Task: estimate the HSE06@PBE result for a (0001)-oriented film of O2Si (approximately 13 Å thick, with S on the outermost O sites).
Answer: E_vac − E_CBM 3.69 eV

Q: What does PBE give for a Br_S center in S2Sn [I41/amd] (1 of 16 replaced)?
A: The unit cell dimension a is 7.502 angstrom, the cell length c is 10.62 angstrom, the mean dopant-site bond length (CN = 3) is 2.925 angstrom and the volume change per atom is 1.864 %.

Task: estimate the LDA result for Ge4Pb3Sn [Amm2].
Answer: atomic volume 30.4 Å^3/atom

Task: estimate the PBEsol result for a Bi_Mn^× center in a sheet of Bi2MnTe4 (simulation box of 28 atoms) (remark: doubtful: the moment doesn't fit the electron count, so bands are partly filled on this k-mesh).
Answer: net magnetic moment of the simulation cell (spin only) 15.31 Bohr magnetons and largest local magnetic moment (spin contribution) 3.991 Bohr magnetons

Q: What does SevenNet-0 (machine-learned potential) give for MnHgSeTe [P3m1] (remark: not the ground state)?
A: The heat of formation is -0.20 eV/atom.

Task: estimate the PBEsol result for the (10-10) face of Al4Ir2NiRu [R-3m] (3.6 Å thick film).
Answer: γ_surf 2.62 J m-2

Q: What does PBEsol+D3 give for GeO8SiSn2 [P-1]?
A: The atomic volume is 10.4 Å^3/atom.

Task: estimate the PBE+D3 result for Ag6KLiSe4 [Cm].
Answer: electronic DOS in a window of about ±0.4 eV centered on the Fermi energy 0.063 states/eV per atom